Calculated properties

Within r²SCAN+rVV10, the band of the wag of BH2 bonded to two Ge (one mode per cell) at the reacting site after the step B2H6(g) → BH3* + BH3(g) (at the two atoms of one dimer (bare Ge and bare Ge)) on otherwise H-covered Si(001)-2×1, with its top layer of Ge (2.4 nm² cell) (remark: the product may have lower forms) is found to have a harmonic wavenumber of 739 cm-1 and a harmonic wavenumber with D in place of H of 560 cm-1.

Within r²SCAN+rVV10, the band of the antisymmetric C-H stretch of CH3 bonded to C (6 modes per cell) at the reacting site after the step Ge-H* + Hf(NEtMe)4 → Ge-Hf(NEtMe)3* + HNEtMe on H-passivated Ge(100)-2×1 surface made up of H–Ge–Ge–H dimers (lateral cell size 1.3 nm²) (remark: the product may have lower forms) is found to have a harmonic wavenumber (intensity-weighted mean) of 3096 cm-1, an anharmonic wavenumber (Morse estimate) of 2968 cm-1 and a harmonic wavenumber with D in place of H of 2293 cm-1.